Computed values

[r²SCAN] Cu2O (Cmcm): wavenumber of the most intense infrared band = 671 cm-1, infrared intensity IIR of the strongest IR-active phonon = 205 km/mol, total IR intensity = 542 km/mol, ωLO,max = 697 cm-1
[r2SCAN+U and HSE06] Na2BaCoV2O8 (P-3): wavenumber of the most intense infrared band = 803 cm-1, infrared intensity IIR of the strongest IR-active phonon = 4905 km/mol, total IR intensity = 8917 km/mol, ωLO,max = 953 cm-1
[r²SCAN] tetragonal LaOCl (P4/nmm): wavenumber of the most intense infrared band = 296 cm-1, infrared intensity IIR of the strongest IR-active phonon = 1238 km/mol, total IR intensity = 1894 km/mol, ωLO,max = 536 cm-1
[r²SCAN] LaGa(PO4)2 (P-3): wavenumber of the most intense infrared band = 1056 cm-1, infrared intensity IIR of the strongest IR-active phonon = 4030 km/mol, total IR intensity = 8771 km/mol, ωLO,max = 1168 cm-1
[r²SCAN] BaTe3O8 (C2/c): wavenumber of the most intense infrared band = 278 cm-1, infrared intensity IIR of the strongest IR-active phonon = 1237 km/mol, total IR intensity = 9679 km/mol, ωLO,max = 779 cm-1
[r2SCAN and PBEsol+U] 6H-perovskite Ba3SmRu2O9: wavenumber of the most intense infrared band = 603 cm-1, infrared intensity IIR of the strongest IR-active phonon = 4862 km/mol, total IR intensity = 17262 km/mol, ωLO,max = 712 cm-1
[r2SCAN+rVV10 and r2SCAN] rock-salt NaBr: wavenumber of the most intense infrared band = 149 cm-1, infrared intensity IIR of the strongest IR-active phonon = 199 km/mol, total IR intensity = 199 km/mol, ωLO,max = 214 cm-1 [measured: zone-centre LO phonon = 207 cm⁻¹ (derived from TO frequency and measured dielectric constants, Lyddane-Sachs-Teller relation)]
[r2SCAN+rVV10 and r2SCAN] Cd(H2PO3)2·H2O (P-1): wavenumber of the most intense infrared band = 2741 cm-1, infrared intensity IIR of the strongest IR-active phonon = 4286 km/mol, total IR intensity = 15819 km/mol, ωLO,max = 3630 cm-1